Within rev-vdW-DF2, anti-aligned bilayer SnS2 under interlayer sliding (initial stacking AbC AcB, final stacking AbC BaC) (+2% equibiaxial strain, bottom-up stacking notation, uppercase anions) (remark: not checked against measurements) is found to have an a (constrained to the lattice constant of an identically strained monolayer) of 3.750 Å, a Δ(V_vac,top − V_vac,bottom) of -54.8 mV, a 2D switchable OOP polarization (half the absolute change in dipole moment per area) of 0.243 pC/m, a 2D elastic stiffness constant C11 of the monolayer of 61.3 N/m and a 2D elastic stiffness constant C12 of the monolayer of 13.4 N/m.
Within r2SCAN+rVV10, the etch step PF3(g) → F (on 1 Si) + PF2 (on 1 Si) (PF3 breaking its P-F bond) on p(2×2) buckled-dimer reconstruction of clean Si(100) (1.18 nm² supercell) (remark: not checked against measurements; a higher saddle may lie on the way) is found to have a forward barrier from the adsorbed state of 0.66 eV, a saddle-point energy relative to the separated-reactant asymptote of -0.32 eV and an energy barrier for the reverse reaction of 1.47 eV.
Within r2SCAN+rVV10, one Na atom on free-standing pristine monolayer 1T-HfS2 (where it lands) (remark: this method missed its lab check) is found to have a vertical distance from the sheet midplane of 3.25 Å.
the elementary step SiCl3CH3* → CH3* + SiCl3* on Si-terminated IrSi(011) (b < a < c setting) was studied in r2SCAN+rVV10//rev-vdW-DF2 (remark: not checked against measurements), where its ΔE_rxn (species adsorbed separately) equals -1.53 eV.
Within r2SCAN on HSE06 geometries, the N–Al complex (N_O–Al_Zn) in InGaZnO4 (P2/m, monoclinic) (Ga and Zn ordered in rows, charge +1, spin 1/2, on the O site with 2 Ga and 2 Zn at a mean 2.03 Å, about Cs symmetry, nucleus: O with 1 Al at 1.84 Å and 3 In at 2.22 to 2.23 Å, 2.7 Å from the atom with the most spin) (remark: in a test radical the isotropic part was over 25% off the all-electron value) is found to have a Fermi contact hyperfine coupling a_iso of ¹⁷O of -11.3 MHz and a ¹⁷O dipolar hyperfine coupling T (A∥ = a_iso + 2T) of -6.95 MHz.
the gas-phase reaction MgCp(SiMe3) → MgCp + SiMe3 was studied in a collision-limit estimate on ωB97M(2)//PBE0-D3(BJ) (remark: not checked against measurements), where its upper-limit estimate of log10(k∞ / s⁻¹) at T = 200 °C equals -8.4, its upper-limit estimate of log10(k∞ / s⁻¹) at T = 300 °C equals -3.8 and its upper-limit estimate of log10(k∞ / s⁻¹) at T = 400 °C equals -0.6.
LiTaO3 (R3c, rhombohedral) (LiNbO3-type phase, compressed in the [0001] direction under uniaxial stress conditions) was studied in r2SCAN (remark: past the first instability in r2SCAN), where its lateral strain normal to both the load axis and [2-1-10] at 14% axial compression equals 4.6 %, its lateral strain normal to both the load axis and [2-1-10] at 16% axial compression equals 5.2 %, its lateral strain normal to both the load axis and [2-1-10] at 18% axial compression equals 5.8 %, its lateral strain normal to both the load axis and [2-1-10] at 20% axial compression equals 6.2 %, its lateral strain normal to both the load axis and [2-1-10] at 22% axial compression equals 6.3 % and its lateral strain normal to both the load axis and [2-1-10] at 24% axial compression equals 6.1 %.
Within r2SCAN+rVV10 on rev-vdW-DF2 geometries, an ordered monolayer of the phosphonic acid C11H26NO3P (R-PO(OH)2 → RPO3H* + H*, R = 11-aminoundecyl, H* on a surface anion) on bare monoclinic HfO2(-111) substrate (2-molecule cell, 4.58 molecules/nm²) (remark: not checked against measurements; a proton has passed between the heads, so the equation gives their average form) is found to have an energy of reaction per attached molecule starting from the unfunctionalised substrate and the gas (negative if downhill) of -3.87 eV.